Simulation summary

| crystal | space group | method | result |
|---|---|---|---|
| VPd₂Au | No. 63 | DFT (r2SCAN) | calculated electronic band gap Eg with SOC included 0.00 eV |
| Cs2LiLaI6 | P-3m1 | r²SCAN+rVV10 | NN Li–I separation 3.01 Å; NN La–I separation 3.13 Å; NN Cs–I separation 4.18 Å |
| LaPdPb | No. 189 | DFT (r2SCAN) | CIELAB lightness L* 77; a* -1; b* (CIELAB color) 6; C*ab 7 |
| Bi₂PoO₄Se | No. 123 | r²SCAN shifted to the HSE06 gap+SOC | n∞ 3.30; high-frequency dielectric constant 10.9; real part of the complex refractive index at 589 nm 4.04; birefringence in the long-wavelength limit 0.270; double refraction for 589 nm light 0.367; energy at which direct absorption first reaches 1 per micrometre 1.66 eV |
| ZrAg₂Zn | No. 99 | DFT (r2SCAN) | volume per atom 17.8 Å³ per atom |
| MgIr₂Si₂ | No. 129 | DFT (r2SCAN) | ε2^inter(3 eV) 12; ε2^inter(5 eV) 7.0 |
| Ba₄MgSn₃O₁₂ | No. 229 | DFT (r2SCAN) | DOS at the Fermi level 0.51 per eV per atom |
| BaPd₂Sn₂ | No. 129 | DFT (r2SCAN) | density of states at the Fermi level with spin-orbit coupling 0.52 per eV per atom |